W<sub>3</sub>NiP<sub>4</sub> (Pm) / DFT (r2SCAN) (remark: metallic, and in good metals electrons carry most of the heat) / B/G: 2.12 / P-wave velocity V<sub>P</sub>: 5.55 km/s / transverse elastic wave velocity v<sub>t</sub>: 2.99 km/s / average acoustic velocity: 3.33 km/s / Debye temperature (Θ<sub>D</sub>): 411 K / κ<sub>L</sub>,min: 1.1 W m-1 K-1
AgCoScF<sub>6</sub> (P-31c) / r2SCAN+U / 300 K effective density of valence-band states N<sub>V</sub>: 8.9e+20 cm⁻³ / separation of the two highest valence bands in the VBM spin channel: 0.00 eV / energy separation between the spin-up and spin-down valence-band maxima: 0.06 eV